compound & space group & system & method & remark & result \\
\hline
trigonal TaSnTiS$_{6}$ & P3m1 & biaxially strained by -1% in the (0001) plane & r2SCAN+D3(BJ) & - & mean density of states in a window of roughly ±0.2 eV centred on E$_{F}$ 0.254 states/eV per atom; strain energy E$_{s}$ 2.633 meV/atom; mean biaxial stress (tension positive) -1.970 GPa \\
hexagonal ordered W$_{0.75}$Mo$_{0.25}$Se$_{2}$ & P$\bar{6}$m2 & - & r2SCAN+rVV10 & - & VRH shear modulus G 37.11 GPa; polycrystalline Young's modulus (Hill) 89.65 GPa; elastic tensor component C$_{11}$ 198.8 GPa; elastic tensor component C$_{12}$ 43.35 GPa; elastic tensor component C$_{13}$ 10.86 GPa \\
orthorhombic ordered In$_{0.5}$Ga$_{0.5}$P$_{0.5}$Sb$_{0.5}$ & Pmm2 & biaxially strained by -2.4% in the (001) plane & PET-OMAD-S+D3(BJ) (machine-learned potential) & without LO-TO splitting & top zone-centre optical mode 326 cm⁻¹ \\
tetragonal ordered Ge$_{0.75}$Si$_{0.25}$ & P$\bar{4}$m2 & biaxially strained by -2% in the (100) plane & PET-MAD-S 1.6 (machine-learned potential) & - & V/N 21.5 Å³/atom \\